Calculated properties

monoclinic ordered HfGe0.5Si1.5N4 (#8) by PET-OMat-S (machine-learned potential) (remark: doubtful: the cell and its end members may not have kept one structure) -> E_mix (ref. Ge3Si3N8 and Hf3Si3N8, both Imm2) 73.79 meV per atom